When Sr2HfSnO6 (space group P4/mmm) is calculated with r2SCAN meta-GGA, the formation energy is -3.11 eV/atom.
We ran rev-vdW-DF2 on Ni2Ga2S5 (space group P63/mmc) and found that its formation energy is -0.59 eV/atom.